Computed values

amorphous InGaZnO₄, O atom (bonded to 2 In and 1 Zn; 3.45 Å from the defect) at interstitial H (charge +1; as a hydroxyl; nearest metals In at 2.5 Å, In at 2.7 Å, In at 2.7 Å, Ga at 2.7 Å and Ga at 2.8 Å)
functional: LAK on r2SCAN geometries
remark: such values missed their lab check; a learned potential made the glass
NQCC C_Q for ¹⁷O: 5.17 MHz

a-In–Ga–Zn–O with cation ratio In:Ga:Zn = 5:1:3, O atom (bonded to 3 In at 2.07 to 2.10 Å), melt-quench model no. 2, without defects
functional: r2SCAN with semicore states
remark: such values missed their lab check; a learned potential made the glass
NQCC C_Q for ¹⁷O: 3.62 MHz

indium gallium oxide (amorphous, 3 In per 1 Ga), O atom (neighbours In at 2.02 Å (which has 6 O), In at 2.04 Å (5 O), In at 2.06 Å (4 O); 2.4 Å from the defect) at interstitial H (charge -1; as H on metal; nearest metals In at 1.9 Å, In at 2.0 Å, In at 3.2 Å, In at 3.4 Å and In at 3.5 Å)
functional: HSE06 on r2SCAN geometries
remark: such values missed their lab check; a learned potential made the glass; usually not the lowest form at this charge
NQCC C_Q for ¹⁷O: 5.85 MHz
EFG asymmetry parameter η: 0.39

indium gallium oxide (amorphous, 1 In per 2 Ga), O atom (of a hydroxyl; neighbours In at 2.13 Å (which has 6 O), In at 2.17 Å (6 O); H at 0.980 Å; 0.98 Å from the defect) at interstitial H (charge +1; as a hydroxyl; nearest metals Ga at 2.4 Å, In at 2.5 Å, Ga at 2.6 Å, In at 2.7 Å and Ga at 2.8 Å)
functional: HSE06 on r2SCAN geometries
remark: such values missed their lab check; a learned potential made the glass; the sign means little, as η is near 1
NQCC C_Q for ¹⁷O: 6.41 MHz
EFG asymmetry parameter η: 0.74

amorphous In-Ga-Zn oxide (In:Ga:Zn = 3:1:2), O atom (bonded to 2 In, 1 Ga and 1 Zn at 1.88 to 2.23 Å), defect-free, quenched sample 2
functional: r2SCAN meta-GGA
remark: such values missed their lab check; a learned potential made the glass
NQCC C_Q for ¹⁷O: 3.11 MHz
EFG asymmetry parameter η: 0.47

a-In–Ga–Zn–O with cation ratio In:Ga:Zn = 10:1:1, O atom (bonded to 2 In and 1 Ga; 3.20 Å from the defect) at an O vacancy (charge 0; the missing O was bonded to 2 In and 1 Ga; nearest metals Ga at 1.8 Å, In at 2.1 Å, In at 2.6 Å, In at 3.1 Å and In at 3.2 Å)
functional: r2SCAN meta-GGA
remark: such values missed their lab check; a learned potential made the glass; it may ionize in a larger cell
NQCC C_Q for ¹⁷O: 4.86 MHz
EFG asymmetry parameter η: 0.66

a-In–Ga–Zn–O with cation ratio In:Ga:Zn = 1:4:1, O atom (bonded to 3 Ga at 1.84 to 1.95 Å), melt-quench model no. 2, without defects
functional: LAK on r2SCAN geometries
remark: such values missed their lab check; a learned potential made the glass
NQCC C_Q for ¹⁷O: 5.61 MHz

a-In–Ga–Zn–O with cation ratio In:Ga:Zn = 1:2:1, O atom (bonded to 2 In and 2 Ga; 2.93 Å from the defect) at interstitial H (charge -1; as H on metal; nearest metals In at 1.8 Å, Ga at 2.2 Å, Ga at 2.7 Å, Zn at 3.1 Å and In at 3.1 Å)
functional: HSE06 on r2SCAN geometries
remark: such values missed their lab check; a learned potential made the glass; usually not the lowest form at this charge
NQCC C_Q for ¹⁷O: -2.33 MHz